Within PBEsol, V₂TiScP₂ [I4mm] is found to have a ΔEf of -1.14 eV/atom.